Simulation summary

Calculations on the reaction MoH2Cp2(g) + 4 Si2Cl6(g) → MoSi2(s) + 6 SiCl4(g) + 14/3 C2H2(g) + 2/3 CH4(g) with ωB97M(2) with measured sublimation enthalpies and rev-vdW-DF2's formation energy of the solid (remark: the same calculation in ωB97M-V missed its lab check) yield a ΔH(298 K) of reaction of 5.93 eV. With ωB97M-V with measured sublimation enthalpies, we obtain for MoCl5 + 5/4 SiH4 → Mo + 5/4 SiCl4 + 5/2 H2 (solid Mo, all other species gaseous) (remark: this method missed its lab check) a ΔH(298 K) of reaction of -5.14 eV. With ωB97M(2) with measured sublimation enthalpies, we obtain for the reaction Ir(hfac)(CO)2(g) + 5/2 N2H4(g) → Ir(s) + 2 CO2(g) + 5 HCN(g) + 6 HF(g) (hfac: hexafluoroacetylacetonate) (remark: the same calculation in ωB97M-V missed its lab check) a ΔH(298 K) of reaction of -0.38 eV. With CCSD(T) with measured sublimation enthalpies and rev-vdW-DF2's formation energy of the solid, we obtain for the reaction Ni(CO)4(g) + Al(CH3)3(g) → NiAl(s) + 3/2 C2H6(g) + 4 CO(g) a ΔH(298 K) of reaction of -0.20 eV.